Calculated properties

Gd1 La2 O7 Sb1 (Imma, #74); r²SCAN; absolute value of eQV_zz/h at the antimony nucleus: 137 MHz; Sb NQR frequency ν_NQR (highest line): 40.0 MHz
MgAlB14 (Imma); r²SCAN; absolute value of eQV_zz/h at the aluminum nucleus: 11.6 MHz; Al NQR frequency ν_NQR (highest line): 3.10 MHz
Cu2 Np1 S5 Sr2 (C2/m, #12); r²SCAN; absolute value of eQV_zz/h at the copper nucleus: 10.6 MHz; Cu NQR frequency ν_NQR (highest line): 5.30 MHz
CoTi2O2(PO4)2 (P21/c); r²SCAN+U; absolute value of eQV_zz/h at the titanium nucleus: 33.3 MHz; Ti NQR frequency ν_NQR (highest line): 7.00 MHz; V_zz(P): 0.69 ×10²¹ V/m²; η of the EFG at P: 0.13
Ba3 In1 N1 (P-1, #2); r²SCAN+rVV10; absolute value of eQV_zz/h at the nitrogen nucleus: 0.288 MHz; N NQR frequency ν_NQR (highest line): 0.249 MHz
B1 Ga1 Pt3 (P21/m, #11); r²SCAN; absolute value of eQV_zz/h at the boron nucleus: 0.731 MHz; B NQR frequency ν_NQR (highest line): 0.376 MHz
Hf2VGa2 (P4/mbm); r²SCAN; absolute value of eQV_zz/h at the vanadium nucleus: 3.49 MHz; V NQR frequency ν_NQR (highest line): 0.748 MHz; V_zz(Ga): -2.14 ×10²¹ V/m²; η of the EFG at Ga: 0.79; absolute value of eQV_zz/h at the gallium nucleus: 8.85 MHz; Ga NQR frequency ν_NQR (highest line): 4.86 MHz
Ge2 O7 Sr1 Ti1 (C2, #5); r²SCAN; absolute value of eQV_zz/h at the titanium nucleus: 33.1 MHz; Ti NQR frequency ν_NQR (highest line): 7.08 MHz; V_zz(Ge): -7.79 ×10²¹ V/m²; η of the EFG at Ge: 0.77; absolute value of eQV_zz/h at the germanium nucleus: 36.9 MHz; Ge NQR frequency ν_NQR (highest line): 5.85 MHz
Ag2ScZr2S6 (P-31m); r²SCAN; absolute value of eQV_zz/h at the sulfur nucleus: 4.72 MHz; S NQR frequency ν_NQR (highest line): 2.38 MHz
Ga4 In1 La2 Pt3 (P-4m2, #115); r²SCAN; absolute value of eQV_zz/h at the indium nucleus: 162 MHz; In NQR frequency ν_NQR (highest line): 27.1 MHz
As2 Au1 Ni1 (P-3m1, #164); r²SCAN; absolute value of eQV_zz/h at the arsenic nucleus: 28.1 MHz; As NQR frequency ν_NQR (highest line): 14.1 MHz
ScZrCu4Al2 (P4/mmm); r²SCAN; absolute value of eQV_zz/h at the zirconium nucleus: 5.39 MHz; Zr NQR frequency ν_NQR (highest line): 1.62 MHz; V_zz(Cu): 0.73 ×10²¹ V/m²; η of the EFG at Cu: 0.83; absolute value of eQV_zz/h at the copper nucleus: 3.88 MHz; Cu NQR frequency ν_NQR (highest line): 2.15 MHz